We ran HSE06 + transition-state theory with a kT/h prefactor on a near-interface Si dangling bond with three C back-bonds at SiO<sub>2</sub>/4H-SiC(11-20) (0.8 Å into the 4H-SiC from interface 2, total charge +1, reaction: Si-H → bare Si + H in a nearby bond) (remark: one path at one site in one model; this method missed its lab check) and found that its log10 of the zero-point-corrected reverse rate per second (at 125 °C) is 8.5 and its log10 of the zero-point-corrected reverse rate per second (at 400 °C) is 10.5.
We ran RPBE//rev-vdW-DF2 on the reaction CpH* → (Cp)* + H* on N/Ti-terminated TiN(100) and found that its energy of the transition state relative to the gas-phase reactant is 1.00 eV.
We ran optB86b-vdW on 1L H-WSTe (Te-W-S, Te side down) on 1L WSe<sub>2</sub> in the AbA BaB configuration (sites lettered from the bottom, anions in capitals, strained to a common lattice) (remark: not checked against measurements) and found that its electrostatic potential step (vacuum above minus below) is -1308.0 mV, its interlayer shear mode of rigid layers is 17.1 cm-1 and its interlayer breathing mode of rigid layers is 26.4 cm-1.
We ran rev-vdW-DF2 on the band of the symmetric Si-H stretch of SiH2 bonded to Cl and Sn (one mode per cell) at the reacting site after the step SiH2Cl2(g) → SiH2Cl* + Cl* (at the two atoms of one dimer (bare Si and bare Sn)) on (2×1) Si(001) with H termination everywhere else (2.4 nm² cell) (remark: the product may have lower forms) and found that its mean length of the stretching bonds is 1.494 Å.